| Compound | Symmetry | System | Method | Remark | Theoretical VBM–CBM gap [eV] |
|---|---|---|---|---|---|
| monoclinic ordered AgIn0.5Ga0.5Se0.5Te1.5 | Cm, no. 8 | ordered, space group Cm, 67% unlike pairs | r2SCAN meta-GGA | doubtful: the gap is so narrow that the bands may be crossed or inverted | 0.10 |
| cubic zirconium indium nitride Zr3InN | Pm-3m, no. 221 | uniaxial strain ∥ [001]: -2% | r2SCAN meta-GGA | - | 0.00 |